Computed values

We ran DFT (PBE) on the (10-10) face of NiMoP2 (P6_3/mmc) (5.8 Å thick film) and found that its average nearest-neighbor distance is 2.300 Å, its distance between the top and bottom atomic planes of the slab is 4.669 Å and its min. internuclear distance is 2.203 Å.